Calculated properties

Cu2InGaS4 (I-4), on the lattice of Cu2InGaSe4 by DFT-r2SCAN -> theoretical direct band gap 1.795 eV
LaAgIn2 (R3m) by DFT-PBEsol -> arithmetic mean of the Voigt and Reuss shear moduli 14.05 GPa, E$_{Hill}$ 39.27 GPa, polycrystalline Poisson's ratio ν (Hill average) 0.398, polycrystalline P-wave velocity 3.179 km/s, shear sound speed (polycrystalline) 1.310 km/s, θ$_D$^el 152.7 K
KAl2NbO6 (R3) by MACE-MPA-0 (machine-learned potential) (remark: without LO-TO splitting) -> highest optical phonon frequency at Γ 747 cm^-1
WRhCu2 (P4/mmm) by DFT-PBEsol -> lowest optical phonon frequency at Γ (imaginary shown as negative) 111.8 cm^-1, phonon-limited basal-plane resistivity at 300 K 31.36 μΩ·cm, phonon resistivity ρ$_{ph}$ parallel to c at T = 300 K 68.85 μΩ·cm, λ 0.818, mean free path of electrons at 300 K 2.100 nm
Zn$_2$Cd$_2$SeTe$_3$ (R3m, rhombohedral) by B3PW91 -> theoretical direct band gap 1.656 eV
Sn2AsSe (R-3m) by DFT-r2SCAN -> V/N 25.2 Å^3/atom
Sn$_3$Se$_4$Te$_2$ (P$\bar{3}$m1, trigonal), ε_[11$\bar{2}$0] = -0.8%, uniaxial by rVV10 -> density of states N(E) averaged over approximately E$_F$ ± 0.2 eV 0.387 states/eV per atom, strain energy 0.284 meV atom⁻¹, uniaxial normal stress (compression negative) -0.355 GPa
Al$_3$InSb$_3$As (R3m, rhombohedral) by PET-OMat-S (machine-learned potential) -> bulk elastic modulus 48 GPa
HgZn$_2$AgMg$_2$ (C2/m, monoclinic), (001) biaxial strain, ε = +0.75% by PET-OMat-S (machine-learned potential) -> strain energy 0.637 meV atom⁻¹, half-trace of the in-plane stress tensor (compression negative) 0.710 GPa
InHg$_2$CuTe$_4$ (Cm, monoclinic), (010) biaxial strain, ε = +1.2% by MACE-MPA-0 (machine-learned potential) (remark: without LO-TO splitting) -> highest optical phonon frequency at Γ 149 cm^-1
AlB2-type hafnium diboride (P6/mmm, hexagonal), ε_[11$\bar{2}$0] = -3%, uniaxial by DFT-PBEsol -> density of states N(E) averaged over approximately E$_F$ ± 0.2 eV 0.090 states/eV per atom, strain energy 17.12 meV atom⁻¹, uniaxial normal stress (compression negative) -19.14 GPa
Mn$_3$CoFe$_2$ (P2/m, monoclinic) by DFT-HSE06 (remark: not the ground state; doubtful) -> theoretical band gap 0.00 eV
AgPtZrMg (F$\bar{4}$3m, cubic) by PET-OMAD-S (machine-learned potential) -> V/N 17.5 Å^3/atom
NbSc$_2$KO$_6$ (C2/m, monoclinic) by MACE-MPA-0 (machine-learned potential) -> V/N 13.0 Å^3/atom
Mg2CdHgTe4 (P3m1) by WC -> V/N 33.8 Å^3/atom
WTa$_4$C$_2$N$_3$ (P3m1, trigonal) by DFT-HSE06 -> theoretical band gap 0.00 eV
Al$_3$In$_2$As$_3$P$_2$ (R3m, rhombohedral), (0001) biaxial strain, ε = +1% by DFT-HSE06 -> theoretical direct band gap 2.085 eV
Ga$_7$PAs$_6$ (R3m, rhombohedral) by PET-OMat-S (machine-learned potential) -> V/N 23.4 Å^3/atom
YHTeSe (Pm, monoclinic) by DFT (LDA) -> orientationally averaged effective hole mass (harmonic average) 0.308 m_0, largest normal-mode wavenumber at the simulation cell's Brillouin-zone center 2312 cm^-1
VCo3S4 (P-43m) by DFT-PBEsol -> V/N 16.1 Å^3/atom
PtPdW (Cmcm, orthorhombic) by revTPSS -> density of states N(E) averaged over approximately E$_F$ ± 0.2 eV 0.632 states/eV per atom
Lu2O2Te (P-3m1), +0.5% biaxial strain in the (10-10) plane by PET-OMat-S (machine-learned potential) -> V/N 18.0 Å^3/atom
beta-magnesium silver antimonide (P4/nmm, tetragonal), +2.25% biaxial (100) strain at constant perpendicular cell length by optB88-vdW -> density of states N(E) averaged over approximately E$_F$ ± 0.2 eV 0.163 states/eV per atom, strain energy 8.720 meV atom⁻¹, half-trace of the in-plane stress tensor (compression negative) 2.632 GPa
HfSc$_2$Te$_4$ (Cmmm, orthorhombic) by DFT-PBEsol -> bulk elastic modulus 54 GPa